Simulation summary

r²SCAN predicts that an O atom (bonded to 3 In; 2.73 Å from the defect) at interstitial H (charge +1; as a hydroxyl; nearest metals Ga at 2.3 Å, In at 2.7 Å, In at 2.8 Å, Ga at 2.8 Å and In at 3.0 Å) in a-InGaZnO4 (remark: such values missed their lab check; a learned potential made the glass) has a quadrupole coupling C_Q of ¹⁷O of 5.17 MHz and a field-gradient asymmetry η of 0.20.
transition-state theory on ωB97M-V//r2SCAN+rVV10 with a CCSD(T) cluster correction gives the reaction F* + H* → HF(g) (recombinative desorption) at the two atoms of one dimer (Ge-F and Ge-H) on otherwise H-covered Si(001)-2×1 (2.36 nm² cell) (remark: r2SCAN+rVV10 missed its lab check on barriers) a log10 of the rate constant of crossing the barrier in s⁻¹ (400 °C) of -1.6, a log10 of the rate constant of crossing the barrier in s⁻¹ (600 °C) of 1.8, a log10 of the rate constant of crossing the barrier in s⁻¹ (800 °C) of 4.0 and a log10 of the rate constant of crossing the barrier in s⁻¹ (1000 °C) of 5.4.
r²SCAN predicts that C-for-O substitution with extra H near the interface of a-SiO2 capping a-InGaZnO4 (model 2) (1.7 Å from interface 1 on the amorphous SiO2 side) (remark: one site in one model; a metastable level in HSE06; the passivant doesn't stay bonded at the defect; includes a wider rearrangement of the stack; its depth differs with its charge; the same calculation in HSE06 missed its lab check) has a transition level above valence band of amorphous InGaZnO4 (+3/+2) of 0.67 eV.
RPBE//r2SCAN+rVV10 gives the reaction Cr* + TiCl4(g) → [1 Ti in Cr's place, with 1 Cl adsorbed]* + CrCl3(g) at a top Cr atom (originally bonded to 5 O) on clean Cr2O3(01-12) slab (surface unit cell of 1.32 nm²) (remark: not checked against measurements) a reaction energy of the conversion of 0.04 eV.
PBE0-D3(BJ)//ωB97X-D3(BJ) gives gaseous SiF2Cl (name: chlorodifluorosilyl radical) (remark: not checked against measurements) a vertical ionization energy of 10.11 eV, a vertical electron affinity of 1.63 eV and an anion vertical detachment energy of 3.37 eV.
RPBE predicts that Cl substituting for Al at the Σ3 (111)[1-10] symmetric tilt grain boundary in CsCl-type NiAl (one solute atom per 0.57 nm²) (remark: not checked against measurements) has a Rice-Wang change in the work of separation per solute atom (negative if embrittling) (solute left where the cleavage finds it) of -3.56 eV.
harmonic transition-state theory on rev-vdW-DF2 predicts that the ALD surface step SiH4* + Br* → SiH3* + HBr* on Mo(110) with 6.2 nm⁻² of preadsorbed Br (1.12 nm² surface supercell) (remark: this method missed its lab check on clean surfaces' barriers; an adsorbed state may be short-lived; the barrier may be too high, as the path starts above the reactants' lowest state; only an estimate, as no saddle converged; further bonds break past the saddle) has a log10 of the backward rate constant in s⁻¹ (300 °C, per site at unit coverages) of 7.5.
PBE0-D3(BJ)//ωB97X-D3(BJ) gives the gas-phase dissociation TaCl4(OEt) → TaCl4 + OEt (remark: not checked against measurements; a structure keeps a stray imaginary mode) a bond dissociation energy at 0 K of 3.94 eV.
rev-vdW-DF2 gives chd adsorbed on Mo/N-terminated β-Mo2N(001) (chd: 1,3-cyclohexadiene) (remark: this method missed its lab check) an adsorption energy (negative if bound) of -2.74 eV and a formation energy (against CH4(g) and H2(g)) of 3.81 eV.
r2SCAN+rVV10 predicts that wurtzite ZnO:Al with 8.33% cation-site substitution and 4.17% of cation sites vacant for charge compensation (fully relaxed, single Zn42Al4O48 SQS) (remark: not checked against measurements) has a lattice constant a of 3.215 Å and a lattice constant c of 5.150 Å.
B2GP-PLYP-D3(BJ)//ωB97X-D3(BJ) gives gaseous TaO(OMe) (name: methoxooxotantalum) (remark: not checked against measurements) a vertical ionization energy of 7.18 eV, an adiabatic ionization energy of 7.09 eV, a vertical electron affinity of 0.77 eV, an adiabatic electron affinity of 1.06 eV and an anion vertical detachment energy of 1.36 eV.
rev-vdW-DF2 on r2SCAN+rVV10 geometries predicts that one Xe atom in organosilicate glass (SiCOH) with one methyl group to three Si (modelled as Si30C10O55H30) (at one cell's bottleneck, centred 2.05 Å from the nearest atom of the undisturbed glass, closest contact Xe to H 2.82 Å) (remark: not checked against measurements; the glass is a bond-switching model) has a barrier to permeation (highest point of the easiest path through the glass, relative to the free gas) of 0.88 eV and a barrier to diffusion (highest point of the easiest path through the glass, relative to the lowest site) of 1.07 eV.